| crystal | space group | theory | remark | highest optical phonon frequency at Γ [cm-1] |
|---|---|---|---|---|
| monoclinic AgCu₃Au₄Sn₄ | C2/m, no. 12 | MACE-MPA-0 (machine-learned potential) | without LO-TO splitting | 166 |